Calculated properties

Compound, Space group, System, Method, Remark, E_f [eV]
orthorhombic Cd5 S4 Se2 Zn1, No. 25, "neutral sulfur-site vacancy (site 2 of 3), 24-atom simulation cell, with respect to the elemental phases", r2SCAN+D3(BJ), -, 3.21
monoclinic Ba2 Bi2 O2 Te3, No. 12, "neutral tellurium self-interstitial, 27-atom simulation cell, with respect to the elemental phases", rMS-RPBEl, doubtful: it includes the strain energy of another functional's geometry, 2.11